Hf<sub>3</sub>TiC<sub>4</sub> (Cmmm), zirconium-for-titanium substitution, 1 in 4 / AM05 / density of states within about 0.4 eV of the Fermi energy: 0.154 states/eV per atom
RuAs (Pnma), (001) surface, 6.3 Å film / DFT (LDA) / workfunction: 5.12 eV